First-principles data

* ZnSe, (10-10) film, about 10 Å thick, with Te for the outermost Se: PBE theoretical smallest direct gap 1.095 eV